Simulation summary

Sr5PbS6 (P-31m) by GAM -> Debye temperature from elastic wave velocities 284.2 K
PuPb (Cmmm) by MACE-MPA-0 (machine-learned potential) -> Debye temperature from elastic wave velocities 154.2 K
HgZnBa$_2$O$_4$ (P2/m) by PBEsol -> Debye temperature from elastic wave velocities 176.7 K
Ga2Al2N3P (Cm) by PET-OMat-S (machine-learned potential) -> Debye temperature from elastic wave velocities 595.4 K
Eu$_2$CN$_2$Cl$_2$ (C2/m) by PBEsol -> Debye temperature from elastic wave velocities 240.5 K
RuSi$_2$ (P4/mmm) by r2SCAN -> Debye temperature from elastic wave velocities 583.5 K
LiAgGa2Se4 (I-4) by PBEsol -> Debye temperature from elastic wave velocities 220.7 K
In3ScO6 (R-3), on the lattice of Y3ScO6 by r2SCAN -> Debye temperature from elastic wave velocities 419.5 K
AuTa (P4/mmm) by PBEsol -> Debye temperature from elastic wave velocities 272.5 K
UAg$_2$F$_6$ (P-62m) by PBEsol -> Debye temperature from elastic wave velocities 163.8 K
Al6As5Sb (Pm) by MACE-MPA-0+D3(BJ) (machine-learned potential) -> Debye temperature from elastic wave velocities 338.9 K
PdHfSc$_2$ (P4/mmm) by vdW-DF-cx -> Debye temperature from elastic wave velocities 302.8 K
YNiAlGa (Cmc21) by HSE06 -> Debye temperature from elastic wave velocities 406.8 K
GaAlK$_2$S$_4$ (C2) by PBEsol -> Debye temperature from elastic wave velocities 191.1 K
Cu$_5$Ag (P2/m) by PBEsol -> Debye temperature from elastic wave velocities 325.4 K
AuYSrS$_3$ (Cmcm) by MACE-MPA-0+D3(BJ) (machine-learned potential) -> Debye temperature from elastic wave velocities 239.6 K